Simulation summary

## o-hafnium oxide [Pca21], (N_O + Ti_Hf) complex, charge 0, spin 1/2, on the O site with 3 Hf at a mean 2.10 Å, about C1 symmetry, nucleus: O with 3 Hf at 2.11 to 2.21 Å and 1 Ti at 2.28 Å, 2.68 Å from the atom with the most spin
r2SCAN on HSE06 geometries results
remark: this charge is never the stable one; the electron may be partly the host's own; in a test radical the isotropic part was over 25% off the all-electron value
isotropic hyperfine interaction with the oxygen-17 nucleus: -20.0 MHz
axial component of the ¹⁷O hyperfine tensor, (A∥ − A_iso)/2: -6.51 MHz